{"formula": "V5Ta", "sg": "P-3m1", "xc": "LDA", "density of states within about 0.4 eV of the Fermi level [states/eV per atom]": 1.607}
{"formula": "LuLaCa4Ge2N2", "sg": "P4/mmm", "case": "SL with (m, n) = (1, 1)", "xc": "LDA", "density of states within about 0.4 eV of the Fermi level [states/eV per atom]": 0.090}
{"formula": "Pd3CuIn", "sg": "C2/c", "xc": "r²SCAN", "density of states within about 0.4 eV of the Fermi level [states/eV per atom]": 0.375}
{"formula": "Cr3Si-type trimolybdenum silicide", "xc": "TASK", "density of states within about 0.4 eV of the Fermi level [states/eV per atom]": 0.440}